[r²SCAN] YMgAgAu in F-43m: elastic constant (C11) = 109 GPa, elastic constant (C12) = 69.3 GPa, elastic constant (C44) = 20.9 GPa
[r2SCAN+rVV10] AlInSe₂ in #15: bulk over shear modulus = 1.76, longitudinal sound speed = 3.03 km/s, transverse sound speed = 1.72 km/s, mean sound speed = 1.91 km/s, Debye temperature = 192 K, minimum lattice thermal conductivity = 0.41 W/(m K)